| crystal | symmetry | system | method | remark | result |
|---|---|---|---|---|---|
| Nb3B4 | Immm | +1.5% shear strain between [010] and [100] | vdW-DF-cx | - | electronic density of states near the Fermi level (within about 0.2 eV) 0.296 states/eV per atom |
| LiCd2InSe4 | I-42m | -1.5% biaxial strain in the (001) plane | DFT (PBEsol) | - | computed E_g 1.1 eV |
| W2La8Te4SeS | #12 | - | r2SCAN meta-GGA | - | electronic density of states near the Fermi level (within about 0.4 eV) 0.703 states/eV per atom; Voigt–Reuss–Hill shear modulus 27.31 GPa; Young's modulus (Voigt–Reuss–Hill average) 70.26 GPa; Hill-averaged Poisson ratio 0.286; longitudinal sound velocity v_l (polycrystalline) 3.652 km/s; S-wave velocity of the polycrystalline material 1.998 km/s |
| C2H5N11O2 | #2 | - | DFT-LDA | doubtful | direction-averaged hole mass m_h (harmonic mean) 7.527 mₑ |